First-principles data

La2PtGa3 (Pmm2) / DFT-r2SCAN / Drude plasma energy ħΩ_p 2.97 eV / rms band velocity at the Fermi level 3.08 ×10⁵ m/s / product of electrical resistivity ρ and carrier mean free path λ 18.8 ×10⁻¹⁶ Ω m² / ωp,min 2.48 eV / largest principal value of ωp 3.32 eV / ρλ product along the best axis 15.1 ×10⁻¹⁶ Ω m²